Computed values

We ran r²SCAN on TaPtGe (space group Pnma) and found that its unscreened plasma energy of free electrons is 2.96 eV, its least unscreened plasma energy over polarisations is 2.59 eV, its lowest plasmon is 21.55 eV, its sunlight absorbed by an opaque piece is 49 %, its daylight through a 10 nm film is 25 % and its width of hyperbolic range is 0.00 eV. We ran r²SCAN on InTi₄Ge₇ (space group No. 119) and found that its unscreened plasma energy of free electrons is 2.31 eV, its least unscreened plasma energy over polarisations is 1.42 eV, its lowest plasmon is 17.47 eV, its sunlight absorbed by an opaque piece is 43 %, its daylight through a 10 nm film is 15 % and its width of hyperbolic range is 0.00 eV. We ran r2SCAN+rVV10 on BiY₄Sb₂Se (space group No. 10) and found that its unscreened plasma energy of free electrons is 3.54 eV, its lowest plasmon is 0.93 eV, its width of clear window above plasmon is 0.00 eV, its sunlight absorbed by an opaque piece is 63 %, its daylight through a 10 nm film is 39 % and its width of hyperbolic range is 0.00 eV. We ran r²SCAN on Y2Zn5Al3 (space group Ibam) and found that its unscreened plasma energy of free electrons is 5.36 eV, its least unscreened plasma energy over polarisations is 5.18 eV, its lowest plasmon is 13.49 eV, its sunlight absorbed by an opaque piece is 41 %, its daylight through a 10 nm film is 22 % and its width of hyperbolic range is 0.00 eV. When InAgMg₂ (space group No. 123) is calculated with r²SCAN, the unscreened plasma energy of free electrons is 8.05 eV, the least unscreened plasma energy over polarisations is 7.96 eV, the lowest plasmon is 10.76 eV, the plasmonic quality −ε1/ε2 at 633 nm is 1.4, the sunlight absorbed by an opaque piece is 15 % and the daylight through a 10 nm film is 20 %. We ran r²SCAN on Y₄NSe₂S (space group No. 10) and found that its unscreened plasma energy of free electrons is 3.21 eV, its least unscreened plasma energy over polarisations is 2.31 eV, its lowest plasmon is 16.93 eV, its plasmonic quality −ε1/ε2 at 633 nm is 0.31, its sunlight absorbed by an opaque piece is 53 % and its daylight through a 10 nm film is 59 %. We ran r²SCAN on Ni₃Zr₂ (space group No. 43) and found that its unscreened plasma energy of free electrons is 2.31 eV, its least unscreened plasma energy over polarisations is 1.93 eV, its lowest plasmon is 15.29 eV, its sunlight absorbed by an opaque piece is 39 %, its daylight through a 10 nm film is 17 % and its width of hyperbolic range is 0.00 eV. When Pt₃Pd₄Mo (space group No. 59) is calculated with r²SCAN, the unscreened plasma energy of free electrons is 3.31 eV, the least unscreened plasma energy over polarisations is 3.08 eV, the plasmonic quality −ε1/ε2 at 633 nm is 0.59, the sunlight absorbed by an opaque piece is 26 %, the daylight through a 10 nm film is 11 % and the width of hyperbolic range is 0.00 eV. When Al₇AuLa₂ (space group No. 115) is calculated with r²SCAN, the unscreened plasma energy of free electrons is 2.34 eV, the least unscreened plasma energy over polarisations is 1.83 eV, the lowest plasmon is 13.51 eV, the plasmonic quality −ε1/ε2 at 633 nm is 0.15, the sunlight absorbed by an opaque piece is 37 % and the daylight through a 10 nm film is 17 %. We ran r2SCAN+rVV10 on Bi₃Sr₇N₂ (space group No. 65) and found that its unscreened plasma energy of free electrons is 1.70 eV, its least unscreened plasma energy over polarisations is 1.44 eV, its lowest plasmon is 5.88 eV, its sunlight absorbed by an opaque piece is 72 %, its daylight through a 10 nm film is 56 % and its width of hyperbolic range is 0.04 eV. When Hf3AgC (space group Cmcm) is calculated with r²SCAN, the unscreened plasma energy of free electrons is 3.04 eV, the least unscreened plasma energy over polarisations is 2.40 eV, the lowest plasmon is 16.06 eV, the plasmonic quality −ε1/ε2 at 633 nm is 0.14, the sunlight absorbed by an opaque piece is 47 % and the daylight through a 10 nm film is 32 %. We ran r²SCAN on AuSc₄PSe₂ (space group No. 10) and found that its unscreened plasma energy of free electrons is 2.82 eV, its least unscreened plasma energy over polarisations is 2.65 eV, its lowest plasmon is 16.48 eV, its sunlight absorbed by an opaque piece is 55 %, its daylight through a 10 nm film is 47 % and its width of hyperbolic range is 0.00 eV. When HfMg₂Sc₅ (space group No. 139) is calculated with r²SCAN, the unscreened plasma energy of free electrons is 2.61 eV, the least unscreened plasma energy over polarisations is 1.87 eV, the lowest plasmon is 13.07 eV, the plasmonic quality −ε1/ε2 at 633 nm is 0.14, the sunlight absorbed by an opaque piece is 40 % and the daylight through a 10 nm film is 27 %. We ran r²SCAN on InYLa₂ (space group No. 139) and found that its unscreened plasma energy of free electrons is 3.71 eV, its least unscreened plasma energy over polarisations is 3.40 eV, its lowest plasmon is 11.35 eV, its plasmonic quality −ε1/ε2 at 633 nm is 0.28, its sunlight absorbed by an opaque piece is 36 % and its daylight through a 10 nm film is 21 %. When GaZnRh₂ (space group No. 51) is calculated with r²SCAN, the unscreened plasma energy of free electrons is 5.66 eV, the least unscreened plasma energy over polarisations is 5.46 eV, the lowest plasmon is 19.05 eV, the sunlight absorbed by an opaque piece is 43 %, the daylight through a 10 nm film is 26 % and the width of hyperbolic range is 0.00 eV. When AlNiFeHf (space group No. 216) is calculated with r²SCAN, the unscreened plasma energy of free electrons is 3.63 eV, the lowest plasmon is 17.12 eV, the sunlight absorbed by an opaque piece is 49 %, the daylight through a 10 nm film is 30 % and the mean interband ε2 from 800 to 2500 nm is 29.